DFT results

Cl substituting for Se in a sheet of PtSe2 (4.17% Cl) was studied in optPBE-vdW, where its calculated maximum gap around the Fermi energy equals 1.112 eV and its calculated energy gap between occupied and unoccupied states equals 0.000 eV.
Within SevenNet-0 (machine-learned potential), AlCoRuTi (space group F-43m) is found to have a minimum optical phonon frequency ω_min at the Γ point (imaginary modes negative) of 114.7 cm^-1.
Within HSE12s, a neutral silver antisite on the copper site in AgCuGa (space group P-6m2) (36-atom cell) (remark: doubtful) is found to have a DOS within ~0.4 eV of E_F of 0.249 states/eV per atom.
Within DFT-HSE06, AlTl8 (space group C2/m) is found to have a volume of 29 Å^3/atom.
Within DFT-PBEsol, Ge5Si6Sn5 (space group Cm) is found to have a bulk modulus of 62 GPa.
Within r2SCAN+rVV10, the (010) surface of V3C2 (space group Cmcm) (9.3 Å film) is found to have a DOS within ~0.2 eV of E_F of 0.652 states/eV per atom.
The (100) surface of ZnTe (space group P42/mnm) (7.4 Å film) was studied in DFT-PBEsol, where its surface formation energy equals 0.1 J m-2. In experiments on ZnTe (F-43m), the surface energy is 0.56 J/m² ((110) face, fracture energy, fracture experiments).
Within DD-r2SCANH, Ga3BP4 (space group Amm2) is found to have a calculated maximum gap around the Fermi energy of 1.627 eV and a calculated energy gap between occupied and unoccupied states of 1.627 eV.